[LAK on r2SCAN geometries] amorphous InGaZnO4 (cooled at 3 K/ps), O atom (bonded to 1 In, 1 Ga and 2 Zn; 3.85 Å from the defect) at interstitial H (charge -1; as H on metal; nearest metals Zn at 1.6 Å, Ga at 2.0 Å, Zn at 2.2 Å, Zn at 2.8 Å and Ga at 2.9 Å) (remark: such values missed their lab check; a learned potential made the glass; usually not the lowest form at this charge): ¹⁷O quadrupole coupling constant (C_Q) = -2.40 MHz
[LAK on r2SCAN geometries] a-Ga2O3, O atom (bonded to 3 Ga; 3.15 Å from the defect) at interstitial H (charge -1; as H on metal; nearest metals Ga at 1.6 Å, Ga at 2.1 Å, Ga at 2.8 Å, Ga at 2.8 Å and Ga at 3.5 Å) (remark: such values missed their lab check; a learned potential made the glass; usually not the lowest form at this charge): ¹⁷O quadrupole coupling constant (C_Q) = 5.35 MHz
[LAK on r2SCAN geometries] non-crystalline Ga-Zn oxide of metal composition Ga:Zn = 1:1, O atom (bonded to 2 Ga and 1 Zn; 3.11 Å from the defect) at interstitial H (charge +1; as a hydroxyl; nearest metals Ga at 2.3 Å, Zn at 2.3 Å, Ga at 2.4 Å, Ga at 2.6 Å and Zn at 2.8 Å) (remark: such values missed their lab check; a learned potential made the glass): ¹⁷O quadrupole coupling constant (C_Q) = 4.26 MHz
[DFT (r2SCAN)] non-crystalline Ga-Zn oxide of metal composition Ga:Zn = 1:5, O atom (bonded to 1 Ga and 2 Zn; 3.86 Å from the defect) at interstitial H (charge +1; as a hydroxyl; nearest metals Zn at 2.4 Å, Zn at 2.6 Å, Zn at 2.6 Å, Zn at 3.0 Å and Ga at 3.0 Å) (remark: such values missed their lab check; a learned potential made the glass): ¹⁷O quadrupole coupling constant (C_Q) = 4.98 MHz, electric field gradient asymmetry parameter = 0.61
[DFT (r2SCAN)] non-crystalline In–Ga–Zn oxide with [In]:[Ga]:[Zn] = 5:1:3, O atom (bonded to 2 In and 1 Ga; 2.54 Å from the defect) at interstitial H (charge -1; as H on metal; nearest metals Zn at 1.7 Å, Zn at 1.8 Å, Zn at 1.9 Å, In at 3.3 Å and In at 3.3 Å) (remark: such values missed their lab check; a learned potential made the glass; usually not the lowest form at this charge): ¹⁷O quadrupole coupling constant (C_Q) = 5.29 MHz, electric field gradient asymmetry parameter = 0.59
[HSE06 on r2SCAN geometries] non-crystalline In-Ga oxide of metal composition In:Ga = 3:1, O atom (bonded to 2 In and 2 Ga; to 2 In and 1 Ga without the defect; 2.51 Å from the defect) at an O vacancy holding two H (charge 0; as two H on metals; the missing O was bonded to 1 In and 2 Ga; nearest metals Ga at 1.9 Å, Ga at 2.0 Å, In at 2.3 Å, In at 3.2 Å and Ga at 3.2 Å) (remark: such values missed their lab check; a learned potential made the glass): ¹⁷O quadrupole coupling constant (C_Q) = 3.00 MHz
[HSE06 on r2SCAN geometries] non-crystalline In–Ga–Zn oxide with [In]:[Ga]:[Zn] = 4:2:3, O atom (bonded to 3 In and 1 Ga; 2.78 Å from the defect) at interstitial H (charge -1; as a hydroxyl; nearest metals Zn at 2.4 Å, Ga at 2.5 Å, Zn at 3.0 Å, In at 3.2 Å and Ga at 3.3 Å) (remark: such values missed their lab check; a learned potential made the glass; it may ionize in a larger cell; metals trap two of the electrons, and in HSE06 such forms are almost never as stable as charge +1; includes a lasting rearrangement of the glass): ¹⁷O quadrupole coupling constant (C_Q) = -2.94 MHz
[DFT (r2SCAN)] amorphous In-Ga-Zn oxide (In:Ga:Zn = 1:3:2), O atom (bonded to 1 In, 1 Ga and 2 Zn; 3.69 Å from the defect) at an O vacancy holding one H (charge -1; as H on metal; the missing O was bonded to 1 In, 1 Ga and 2 Zn; nearest metals Ga at 1.5 Å, Zn at 1.9 Å, Zn at 2.6 Å, In at 2.7 Å and Ga at 3.6 Å) (remark: such values missed their lab check; a learned potential made the glass; it may ionize in a larger cell; metals trap two of the electrons, and in HSE06 such forms are almost never as stable as charge +1; the sign means little, as η is near 1): ¹⁷O quadrupole coupling constant (C_Q) = 3.16 MHz, electric field gradient asymmetry parameter = 0.92